Simulation summary

Calculations on a (001)-oriented W₂MoSiGe₅ surface (space group C2) (film 13.5 angstroms in thickness) with DFT-PBEsol yield a mean distance to the nearest neighbour of 2.527 Å, a distance between the film's outermost nuclei of 11.56 Å and a shortest distance between two atoms of 2.416 Å.
Calculations on Sb substituting for Ge in GeBi₂Se₄ (space group R3m) (1 of 4 replaced) with PET-OMat-S (machine-learned potential) (remark: doubtful: it includes the strain energy of another functional's geometry) yield a substitution energy of -0.1 eV.
Calculations on a (0001)-oriented MoGaSi surface (space group P3₂12) (film 13.2 angstroms in thickness) with RPBE yield a density of states within about 0.2 eV of the Fermi level of 0.644 states/eV per atom.
Calculations on a (010)-oriented surface of sinoite (Si₂N₂O) (film 5.5 angstroms in thickness) with hybrid DFT (HSE06) yield an electron affinity of 3.3 eV.
With PBE+D3, we obtain for a neutral Ga-on-In antisite (site 1 of 4) in In5Ga3N8 (space group P-4) (32-atom cell) a calculated gap between filled and empty levels of 0.123 eV.
Calculations on ZnSiP₂ (space group P3m1) with DFT-PBE yield a volume of 20 Å³ per atom.
With rVV10, we obtain for a freestanding sheet of GeSb₂Se₂Te₂ (space group R3m) (2-layer stack) a mean distance to the nearest neighbour of 2.913 Å, a height between the outermost atoms of 24.61 Å and a mean spacing of the layers of 13.68 Å.
Calculations on a (112̄0)-oriented LiNbO₂ surface (space group P6₃/mmc) (film 5.8 angstroms in thickness) with PET-OMat-S (machine-learned potential) yield a surface energy of 1.9 J/m².
Calculations on a freestanding sheet of ordered Mg₀.₅Zn₀.₅Cl₂ (space group C2/m) (1-layer) with DFT (LDA) (remark: doubtful: it includes the strain energy of another functional's geometry) yield a formation energy of -1.7 eV per atom.
Calculations on a (112̄0)-oriented ScAlO₃ surface (space group R3m) (film 8.0 angstroms in thickness) with rigid-ion Morse (force field) yield a surface energy of 1.9 J/m².
Calculations on a (001)-oriented Na₃AsS₄ surface (space group P4̄2₁c) (film 18.0 angstroms in thickness) with DFT-PBEsol yield an electron affinity of 4.3 eV.
With DFT-PBEsol, we obtain for a (110)-oriented chalcopyrite AgGaSe₂ surface (film 8.6 angstroms in thickness) an ionization energy of 5.6 eV.